{"formula": "In31NbSbSn15Te16", "sg": "P1, no. 1", "xc": "r2SCAN+rVV10", "mean atomic volume [Å³ per atom]": 35.7}